PET-OMAD-S (machine-learned potential) predicts that Pd<sub>7</sub>InSb<sub>2</sub>As<sub>2</sub> (space group #12) has a bulk modulus of 113 GPa.

GGA-PBEsol predicts that triclinic GaSO3H (space group P-1, triclinic) has a volume of 13.5 Å³/atom.

r²SCAN gives In<sub>Mn</sub> in B2 NiMn (space group #221) (substituted fraction x = 1/16) a lattice constant a of 2.933 Å, a mean distance from the doped site to its 8 nearest neighbours of 2.608 Å and a change in volume per atom of 1.465 %.

r²SCAN predicts that BaAg2GeSe2S2 (space group Fmm2) has a density of 5.323 g/cm³, a mean distance to the nearest neighbour of 2.500 Å, a lattice constant a of 9.783 Å, a lattice constant b of 10.00 Å, a lattice constant c of 8.261 Å and a mean distance from S to its nearest neighbour of 2.219 Å.

r²SCAN predicts that Bi<sub>Ta</sub> (3-fold site) in hexagonal perovskite Ba<sub>5</sub>Ta<sub>4</sub>O<sub>15</sub> (substituted fraction x = 1/4) has a substitution energy of 8.79 eV.

PBEsol+DMFT predicts that the (101) surface of Fe6Co2N (space group I4/mmm) (4.1 Å film) has a largest lasting moment of a d shell in the paramagnet of 2.585 μB and a largest instantaneous moment of a d shell of 2.797 μB.

r²SCAN predicts that In<sub>Zn</sub> (site 2 of 3) in HgZn<sub>3</sub>Se<sub>2</sub>Te<sub>2</sub> (space group #160) (substituted fraction x = 1/12) has a substitution energy of 0.89 eV.

MS-B86bl gives Sn<sub>Pd</sub> in Cu3Au-type PdCu<sub>3</sub> (substituted fraction x = 1/8) (remark: doubtful: it includes the strain energy of another functional's geometry) a substitution energy of -0.10 eV.

r²SCAN+rVV10 gives an atomically thin sheet of VOBr<sub>2</sub> (space group #71) (1 ML) an ionization energy of 6.74 eV.

HISS predicts that a (010)-oriented Ca<sub>6</sub>Pt<sub>5</sub>Ag surface (space group #65) (22.0 Å thick film) has a density of states within about 0.2 eV of the Fermi level of 0.164 states/eV per atom.

PET-OMat-S (machine-learned potential) predicts that Pt<sub>4</sub>Mg<sub>5</sub>Ga (space group #12) has a shear modulus (Hill average) of 35.07 GPa, a Young's modulus (Hill average) of 93.39 GPa, a highest zone-centre vibration of the computed cell of 311.9 cm⁻¹, an energy of mixing from Pt2Mg3 and Pt2Ga3 in the P-3m1 structure of -16.14 meV/atom, a Poisson's ratio (Hill average) of 0.332 and a longitudinal speed of sound in a polycrystal of 3.989 km/s.

optB88-vdW predicts that Al<sub>Co</sub> (6-fold site) in Ti<sub>4</sub>Co<sub>7</sub>Ge<sub>6</sub> (space group #229) (substituted fraction x = 1/14) (remark: doubtful: it includes the strain energy of another functional's geometry) has a substitution energy of 2.57 eV.